With ωB97M-V without VV10//ωB97X-D3(BJ), we obtain for gaseous TiCl2(NH2) (name: amidodichlorotitanium) a dipole moment of 2.84 D.

With ωB97X-D3(BJ), we obtain for gaseous SiCl3SiClF2 a dipole moment of 0.65 D.

With PBE0-D3(BJ), we obtain for gaseous GeCl3(NH2) a dipole moment of 2.30 D, a HOMO energy of -8.66 eV, a theoretical HOMO-LUMO gap of 7.01 eV, a zero-point energy of 79.5 kJ/mol, a standard entropy at 298 K of 373 J/(mol K) and a harmonic wavenumber of the strongest infrared band of 574 cm-1.

Calculations on gaseous PtF6 with PBE0-D3(BJ) (remark: spin-orbit coupling is treated only roughly) yield a dipole moment of 0.00 D, a HOMO energy of -11.02 eV, a theoretical HOMO-LUMO gap of 2.51 eV, a zero-point energy of 38.2 kJ/mol, a standard entropy at 298 K of 347 J/(mol K) and a harmonic wavenumber of the strongest infrared band of 714 cm-1.

With ωB97M-V without VV10//ωB97X-D3(BJ), we obtain for gaseous CHF2OCH3 (name: difluoromethyl methyl ether) a dipole moment of 1.19 D and a mean static electronic polarizability of 5.05 Å³.

Calculations on gaseous GaHEt2 (name: diethylhydridogallium) with ωB97M-V without VV10//ωB97X-D3(BJ) yield a dipole moment of 0.64 D.

Calculations on gaseous MoCl5(OMe2) with PBE0-D3(BJ) yield a dipole moment of 4.84 D, a HOMO energy of -7.35 eV, a theoretical HOMO-LUMO gap of 2.47 eV, a zero-point energy of 234.7 kJ/mol, a standard entropy at 298 K of 513 J/(mol K) and a harmonic wavenumber of the strongest infrared band of 396 cm-1.

Calculations on gaseous [BMe2(OtBu)]2 with PBE0-D3(BJ) yield a dipole moment of 0.00 D, a HOMO energy of -6.77 eV, a theoretical HOMO-LUMO gap of 6.54 eV, a zero-point energy of 1086.5 kJ/mol, a standard entropy at 298 K of 583 J/(mol K) and a harmonic wavenumber of the strongest infrared band of 1047 cm-1.

With rev-vdW-DF2, we obtain for gaseous Zr(C9H19O4Si2)2(OSiMe3)2 (C9H19O4Si2 has SMILES C[Si](C)(C)OC(=O)C=C([O-])O[Si](C)(C)C) (from the crystal with space group C2/c, 2 formula units per primitive cell) a dipole moment of 1.28 D, a lowest harmonic wavenumber of 14 cm-1 and a mean Zr-O bond length of 2.101 Å.

Calculations on gaseous ZnCl2(py) (name: dichloro(pyridine)zinc) with ωB97M-V without VV10//ωB97X-D3(BJ) yield a dipole moment of 8.40 D.

Calculations on gaseous In2(OtBu)6 (from the crystal with space group P-1, 1 formula unit per primitive cell, an ordered model of a disordered crystal) with rev-vdW-DF2 yield a dipole moment of 0.00 D, a lowest harmonic wavenumber of 7 cm-1 and a mean In-O bond length of 2.089 Å.

Calculations on gaseous RhH(acac)2 (acac: acetylacetonate) with ωB97X-D3(BJ) yield a dipole moment of 0.28 D.

With PBE0-D3(BJ), we obtain for gaseous Ta(NH2)5 a dipole moment of 0.29 D, a HOMO energy of -6.44 eV, a theoretical HOMO-LUMO gap of 6.00 eV, a zero-point energy of 334.8 kJ/mol, a standard entropy at 298 K of 421 J/(mol K) and a harmonic wavenumber of the strongest infrared band of 651 cm-1.

Calculations on gaseous PO2 (name: phosphorus dioxide) with ωB97M-V without VV10//ωB97X-D3(BJ) yield a dipole moment of 1.53 D.

Calculations on a neutral Ca atom interacting with a neutral Mn atom in vacuum (μ < 0 if Mn is δ−, lowest-energy electronic solution found) with scalar-relativistic r2SCAN yield a dipole moment (1.1 Å apart) of 1.00 D, a dipole moment (1.2 Å apart) of 0.38 D, a dipole moment (1.3 Å apart) of -0.32 D, a dipole moment (1.4 Å apart) of -1.06 D, a dipole moment (1.5 Å apart) of -4.53 D and a dipole moment (1.6 Å apart) of -4.58 D.

With scalar-relativistic r2SCAN, we obtain for a neutral Al atom interacting with a neutral Te atom in vacuum (μ < 0 if Te is δ−, lowest-energy electronic solution found) a dipole moment (1.1 Å apart) of 1.21 D, a dipole moment (1.2 Å apart) of 0.83 D, a dipole moment (1.3 Å apart) of 0.43 D, a dipole moment (1.4 Å apart) of 0.02 D, a dipole moment (1.5 Å apart) of -0.39 D and a dipole moment (1.6 Å apart) of -0.78 D.

Calculations on gaseous As(NMe2)2 with PBE0-D3(BJ) yield a dipole moment of 0.79 D, a HOMO energy of -4.64 eV, a theoretical HOMO-LUMO gap of 2.89 eV, a zero-point energy of 429.8 kJ/mol, a standard entropy at 298 K of 423 J/(mol K) and a harmonic wavenumber of the strongest infrared band of 2972 cm-1.

With PBE0-D3(BJ), we obtain for gaseous TaF5(OH2) a dipole moment of 4.21 D, a HOMO energy of -11.33 eV, a theoretical HOMO-LUMO gap of 9.54 eV, a zero-point energy of 96.3 kJ/mol, a standard entropy at 298 K of 409 J/(mol K) and a harmonic wavenumber of the strongest infrared band of 652 cm-1.

With ωB97M-V without VV10//ωB97X-D3(BJ), we obtain for gaseous Mg(CF3)Cl (name: chloro(trifluoromethyl)magnesium) a dipole moment of 0.90 D.

With ωB97M-V without VV10//ωB97X-D3(BJ), we obtain for gaseous CoO2 (name: cobalt dioxide) (remark: a ground state's spin is unsure; spin-contaminated) a dipole moment of 0.12 D.

With ωB97M-V without VV10//ωB97X-D3(BJ), we obtain for gaseous SrH2 (name: strontium dihydride) a dipole moment of 5.64 D.

With PBE0-D3(BJ), we obtain for gaseous HfCl3(NSi2H6) (NSi2H6: disilylamido) a dipole moment of 2.03 D, a HOMO energy of -8.37 eV, a theoretical HOMO-LUMO gap of 6.73 eV, a zero-point energy of 157.3 kJ/mol, a standard entropy at 298 K of 482 J/(mol K) and a harmonic wavenumber of the strongest infrared band of 924 cm-1.

Calculations on gaseous HfCl3(Me-amd) (Me-amd: N,N'-dimethylacetamidinato) with PBE0-D3(BJ) yield a dipole moment of 7.03 D, a HOMO energy of -6.98 eV, a theoretical HOMO-LUMO gap of 5.48 eV, a zero-point energy of 353.8 kJ/mol, a standard entropy at 298 K of 538 J/(mol K) and a harmonic wavenumber of the strongest infrared band of 1604 cm-1.

Calculations on a neutral Mg atom interacting with a neutral Ni atom in vacuum (μ < 0 if Ni is δ−, lowest-energy electronic solution found) with scalar-relativistic r2SCAN yield a dipole moment (1.6 Å apart) of -0.90 D, a dipole moment (1.8 Å apart) of -0.25 D, a dipole moment (2 Å apart) of -0.43 D and a dipole moment (2.2 Å apart) of -0.68 D.